DFT results

We ran r2SCAN+rVV10 on r2SCAN geometries on rhodium interstitial in amorphous ZnSnO3 (q = +3, E_F = E_g/2 above the VBM, average of the lowest-energy sites of all cells) (remark: not checked against measurements; a learned potential made the glass) and found that its solution energy (against bulk Rh) is -0.69 eV and its solution energy (against a free Rh atom) is -6.48 eV. We ran PBEsol on r2SCAN geometries on a germanium-for-titanium substitution (Ge_Ti) in hexagonal TiB2 in P6/mmm (remark: not checked against measurements; may not be converged with the cell's size) and found that its solution energy (against bulk Ge and bulk Ti) is 7.10 eV. We ran PBEsol on r2SCAN geometries on Rh on Ta's site in TaC in Fm-3m (remark: not checked against measurements) and found that its solution energy (against bulk Rh and bulk Ta) is 3.85 eV. When interstitial Fe in MoSi2 in I4/mmm is calculated with RPBE on r2SCAN geometries (remark: not checked against measurements; may not be converged with the cell's size), the solution energy (against bulk Fe) is 3.29 eV. When one N2 molecule in Si-rich a-SiN:H with 13 at.% H (Si52N56H16 model) (site of lowest insertion energy in one supercell, nearest atom of the unperturbed glass 2.54 Å from its center, tightest contact N–H 2.44 Å) is calculated with PBE0-D3(BJ) on r2SCAN+rVV10 geometries (remark: not checked against measurements; the glass is a bond-switching model; for the intact gas, which may also react with the glass), the solution energy (from the free gas, negative if bound) is -0.23 eV. We ran RPBE on r2SCAN geometries on Zr on Al's site in V2AlC in P63/mmc (remark: not checked against measurements) and found that its solution energy (against bulk Zr and bulk Al) is 1.00 eV. When a magnesium-for-hafnium substitution (Mg_Hf) in hexagonal HfB2 in P6/mmm is calculated with RPBE on r2SCAN geometries (remark: not checked against measurements; may not be converged with the cell's size), the solution energy (against bulk Mg and bulk Hf) is 2.50 eV. When bismuth interstitial in amorphous Mo2C (relaxed from the largest voids, site-averaged) is calculated with PBEsol on r2SCAN geometries (remark: not checked against measurements; a learned potential made the glass), the solution energy (against bulk Bi) is 3.06 eV. When a niobium-for-palladium substitution (Nb_Pd) in hexagonal Pd2Si in P-62m (most stable of the symmetry-inequivalent sites, chemical-potential limits from the pure elements or the onset of spontaneous vacancies, other compounds neglected) is calculated with RPBE on r2SCAN geometries (remark: not checked against measurements), the solution energy (Pd-rich, Nb from bulk Nb) is 0.83 eV and the solution energy (Si-rich, Nb from bulk Nb) is -0.16 eV. When an interstitial Mn atom in organosilicate glass (SiCOH) with a single methyl group per Si (charge state q = 0, lowest-energy site per supercell, averaged over supercells) is calculated with HSE06 on r2SCAN geometries (remark: not checked against measurements; the glass is a bond-switching model), the solution energy (against a free Mn atom) is -0.51 eV. We ran optB86b-vdW on r2SCAN geometries on a copper-for-platinum substitution (Cu_Pt) in cubic PtAl2 in Fm-3m (remark: not checked against measurements) and found that its solution energy (against bulk Cu and bulk Pt) is 2.06 eV. When aluminum interstitial in amorphous Al2SiO5 (charge state q = 0, lowest-energy site per supercell, averaged over supercells) is calculated with DD-PBE0 on r2SCAN geometries (remark: not checked against measurements; a learned potential made the glass; charge or spin leaves the guest in some cells), the solution energy (against a free Al atom) is -2.12 eV. We ran r2SCAN meta-GGA on interstitial Ni in TiSi in Pnma (remark: not checked against measurements) and found that its solution energy (against bulk Ni) is 1.42 eV. We ran HSE06 on r2SCAN geometries on rhodium interstitial in amorphous TiSi2O6 (q = -1, E_F = E_g/2 above the VBM, average of the lowest-energy sites of all cells) (remark: not checked against measurements; a learned potential made the glass) and found that its solution energy (against a free Rh atom) is -0.32 eV. When bismuth at a substitutional site (Bi_Re) in hexagonal Re in P63/mmc is calculated with r2SCAN meta-GGA (remark: not checked against measurements), the solution energy (against bulk Bi) is 3.16 eV. When a silicon-for-nickel substitution (Si_Ni) in trigonal Ni2Al3 in P-3m1 (rich limits from the elemental reference phases or the onset of spontaneous vacancy formation, neglecting secondary compound phases) is calculated with r2SCAN meta-GGA (remark: not checked against measurements), the solution energy (Ni-rich, Si from bulk Si) is 1.73 eV and the solution energy (Al-rich, Si from bulk Si) is 0.13 eV.